Simulation summary

[derived from the RPA on formation and cohesion (on PBEsol's orbitals)] rock-salt MgS: formation energy per S atom by the RPA = -3.43 eV
[derived from the RPA on formation and cohesion (on PBEsol's orbitals)] monoclinic magnesium beryllium niobium sulfide (MgBe2Nb2S6) in Pm, monoclinic: formation energy per S atom by the RPA = -2.46 eV
[derived from the RPA on formation and cohesion (on PBEsol's orbitals)] chalcopyrite CuBS2: formation energy per S atom by the RPA = -0.97 eV
[derived from the RPA on formation and cohesion (on PBEsol's orbitals)] CuAu-ordered CuInS2 in P-4m2, tetragonal: formation energy per S atom by the RPA = -1.21 eV